[r2SCAN molecular dynamics] clean Mo(110) + 3.6 F/nm², recoil ejection of F from the surface, one trajectory with 5.69 eV imparted along the outward normal to the topmost atom, F, held to the surface by 3 F-Mo bonds, 0.84 nm² surface cell at 0 K (remark: the fragment may still share charge with the slab where its flight was stopped): atomic-sphere magnetic moment of the F at t = 7.26 fs = 0.00 μ_B, atomic-sphere magnetic moment of the F at t = 15.44 fs = 0.00 μ_B, atomic-sphere magnetic moment of the F at t = 23.42 fs = 0.00 μ_B, atomic-sphere magnetic moment of the F at t = 34.85 fs = 0.00 μ_B, atomic-sphere magnetic moment of the F at t = 48.52 fs = 0.40 μ_B, atomic-sphere magnetic moment of the F at t = 61.16 fs = 0.44 μ_B
[r2SCAN molecular dynamics] clean W(110) + 21.2 F/nm², recoil ejection of F from the surface, outermost F atom with 1 F-W bond to the surface, 6.779 eV recoil along the outward surface normal, 0.85 nm² cell, 0 K, single trajectory: atomic-sphere magnetic moment of the F at t = 6.86 fs = 0.00 μ_B, atomic-sphere magnetic moment of the F at t = 15.55 fs = 0.11 μ_B, atomic-sphere magnetic moment of the F at t = 27.18 fs = 0.38 μ_B, atomic-sphere magnetic moment of the F at t = 39.39 fs = 0.49 μ_B, atomic-sphere magnetic moment of the F at t = 56.79 fs = 0.56 μ_B